Computed values

compound & symmetry & case & theory & result \\
\hline
VTi$_{3}$O$_{8}$ & P$\bar{4}$m2 & uniaxial [001] strain of -3% & GGA-PBE & a 3.819 Å; c lattice constant 9.342 Å; ρ 3.931 g cm⁻³; mean distance to the closest neighbouring atom 1.941 Å; d$_{min}$(O–first shell) 1.933 Å; distance from O to its farthest first-shell neighbor 2.003 Å \\
NiCoTi$_{4}$ & F$\bar{4}$3m & - & GGA-PBE & a 11.25 Å \\
Hf$_{2}$Ca$_{2}$SiCl$_{5}$ & Immm & - & GGA-PBEsol & a 3.836 Å; unit-cell edge length b 7.364 Å; c lattice constant 15.73 Å; ρ 4.802 g cm⁻³; mean distance to the closest neighbouring atom 2.620 Å \\
TaNb$_{2}$TiO$_{8}$ & Pm & -1.6% biaxial strain parallel to (010) & r²SCAN & a 4.752 Å; unit-cell edge length b 3.003 Å; c lattice constant 9.532 Å; ρ 6.625 g cm⁻³; mean distance to the closest neighbouring atom 1.962 Å; d$_{min}$(Ta–first shell) 1.981 Å \\
Mn$_{5}$SrAs$_{3}$ & Cmcm & - & GGA-PBE & a 3.768 Å; unit-cell edge length b 12.61 Å; c lattice constant 12.18 Å \\
Co$_{9}$GdAs$_{2}$ & I4$_{1}$/amd & - & PBE+U & a 9.790 Å; c lattice constant 6.372 Å \\
Al$_{9}$Mn$_{3}$La$_{2}$ & Cmcm & - & GGA-PBE & a 13.24 Å; unit-cell edge length b 7.776 Å; c lattice constant 9.838 Å \\
Ti2Pt2GeSi & Pmn21 & - & r²SCAN & a 3.835 Å; unit-cell edge length b 6.400 Å; c lattice constant 7.429 Å; ρ 10.69 g cm⁻³; mean distance to the closest neighbouring atom 2.494 Å; d$_{min}$(Ti–first shell) 2.646 Å \\